Computed values

formula & space group & system & method & result \\
\hline
ZnAl2Te4 & I-4 & pair: Al Zn & PET-MAD, in a cluster expansion on structures that the potential relaxed and DFT didn't & order–disorder temperature T$_{OD}$ from a cluster expansion (CE) of ML-potential energies 605 K; onset temperature of the fully disordered phase (ML-potential cluster expansion) 749 K; fraction of antisite defects at 1000 K (ML potential cluster expansion) 61.4 %; ordering energy ΔE$_{ord}$ (CE trained on ML potential energies) 21 meV per atom \\
Rh$_{3}$Tl$_{4}$Pb$_{2}$ & I4/mcm, tetragonal & - & DFT-r2SCAN & D$_{calc}$ 13.08 g/cc; atomisation energy per atom 3.42 eV/atom; DOS at E$_{F}$ 0.51 per eV per atom \\
Mn$_{4}$PBr$_{5}$ & C2/m, monoclinic & - & r2SCAN+U+rVV10 & volume 23.8 Å3/atom \\
S$_{3}$Cl & C2, monoclinic & - & r2SCAN+D4 & E$_{form}$ -0.11 eV/atom \\
cubic potassium hexabromotellurate(IV) & Fm$\bar{3}$m, cubic & - & r2SCAN+rVV10 & E$_{form}$ -1.13 eV/atom \\
cubic K2LiAlF6 & Fm-3m & - & GW (G₀W₀@r2SCAN) & calculated E$_{g}$ 13.00 eV \\
Tl$_{4}$SnTe$_{3}$ & I4/mcm, tetragonal & - & r2SCAN+rVV10 & calculated E$_{g}$ 0.21 eV \\
Cs(BF$_{4}$)F$_{2}$ & I$\bar{4}$m2, tetragonal & - & DFT-r2SCAN & D$_{calc}$ 2.95 g/cc; ΔE vs. competing phases 177 meV per atom; atomisation energy per atom 3.80 eV/atom \\
Sc$_{2}$FeCo$_{3}$ & R$\bar{3}$m, rhombohedral & - & DFT-PBE & maximum local magnetic moment 2.17 μB; magnetic polarization J 0.63 T; magnitude of the spin polarization at the Fermi level 44 %; energy of the lowest non-ferromagnetic order relative to the ferromagnetic state 29.6 meV per magnetic atom \\
BiRhBr & P2$_{1}$/c, monoclinic & - & r2SCAN+rVV10 & calculated E$_{g}$ 0.00 eV \\
CaCl$_{2}$F$_{8}$ & P4/mcc, tetragonal & - & diffusion Monte Carlo on cohesion (with LDA's fixed nodes) & E$_{coh}$ (DMC) 2.40 eV/atom \\
Cs4V3F10 & C2/m & - & r2SCAN+U & maximum local magnetic moment 2.21 μB; magnetic polarization J 0.00 T; energy of the lowest non-ferromagnetic order relative to the ferromagnetic state -79 meV per magnetic atom \\